Ag1 Ba1 In6 (No. 123)
functional: optB88-vdW
computed energy band gap: 0.0 eV

C₅₆H₆₂Sn₂ (No. 2)
functional: DD-r2SCANH
computed energy band gap: 2.6 eV

B4 C2 Rh1 Ru3 Y2 (No. 21)
functional: hybrid DFT (HSE06)
computed energy band gap: 0.0 eV

Al4 Cu1 Pt2 (No. 139)
functional: OFR2
computed energy band gap: 0.0 eV

As3 B4 Sb1 (No. 215)
functional: B1WC
computed energy band gap: 1.7 eV

Cu2 Ni1 O4 Sn1 (No. 10), all spins aligned parallel
functional: hybrid DFT (HSE06)
computed energy band gap: 1.9 eV

Ba2 Cu1 Pt1 (No. 160), under biaxial strain of -0.75% in the (0001) plane
functional: HISS
computed energy band gap: 0.0 eV

TaNb7N4 (P3m1)
functional: HSE12s
computed energy band gap: 0.0 eV